compound  symmetry  system  method  remark  mean electron mass [electron masses]
C28H26Si2  P-1, triclinic  -  r2SCAN+D3(BJ)  doubtful: two programs disagree under rVV10  3.19
PtHfS3Te  P3m1, trigonal  -  r2SCAN+SOC  -  0.68
InAg2LiCl6  R3, rhombohedral  cell parameters taken from LiAg2BiCl6  WC  -  0.43
beryllia  Fm-3m, cubic  -  revTPSS  -  0.57
InSbSSe2  P3m1, trigonal  +1% [11-20] uniaxial strain  HSE06+D3(BJ)  -  0.17
La2Ba2O5  P21/c, monoclinic  (001) plane strained biaxially by +1.5%, remaining dimensions unchanged  DFT-PBEsol  -  0.66
KNCO  R3m, rhombohedral  -  DFT-HSE06  -  0.67
CS14  R-3m  +1.5% biaxial strain in the (0001) plane  rVV10  -  0.49
CdPb3Te4  R-3m, rhombohedral  -  DFT-PBEsol  doubtful: the gap is so narrow that the bands may be inverted  0.13
indium disilicate  P21/m, monoclinic  +0.75% [100] uniaxial strain  DFT-PBEsol  -  0.32
CdSn2Br6  P-31m, trigonal  -  r2SCAN+rVV10  -  0.48
RbInS2  R-3m  -  DFT-r2SCAN  -  0.23
Al2Ga4P3As3  Pm, monoclinic  under uniaxial strain of +3.6% in the [100] direction, other dimensions fixed  DFT (LDA)  doubtful  0.07
CdMg7S6Se2  P3m1  -  DFT-r2SCAN  -  0.33
C12H9NOS2  P21/c, monoclinic  pressurized to 2 GPa  HSE06+D3  -  3.62
C16H4F10N4  P-1, triclinic  -  r2SCAN+D3(BJ)  doubtful  3.40